First-principles data

- diamond (C), Si–vacancy pair, charge +1, spin 1/2, about C2h symmetry, nucleus: C with 4 C at 1.52 to 1.55 Å, 1.52 Å from the atom with the most spin, mean of 4 alike: PBEsol on HSE06 geometries ¹³C Fermi contact term a -2.62 MHz, dipolar part of the ¹³C hyperfine interaction, (A∥ − A_iso)/2 1.97 MHz, spin-up minus spin-down electron count in the atom's Voronoi cell 0.011 electrons
- 4H-SiC in P6₃mc, no. 186, defect pair of Mg incorporated on the Si sublattice and Mg incorporated on the Si sublattice, 4H polytype, charge +1, spin 5/2, on the hexagonal site of Si and the quasi-cubic site of Si, about Cs symmetry, nucleus: C with 2 Si at 1.81 to 1.82 Å and 2 Mg at 2.06 to 2.08 Å, with the most spin: HSE06 ¹³C Fermi contact term a 8.07 MHz, dipolar part of the ¹³C hyperfine interaction, (A∥ − A_iso)/2 10.0 MHz, spin-up minus spin-down electron count in the atom's Voronoi cell 0.660 electrons, s-projected spin magnetization within the atom's PAW sphere 0.018 electrons, N_p↑ − N_p↓ in the atom's PAW sphere 0.356 electrons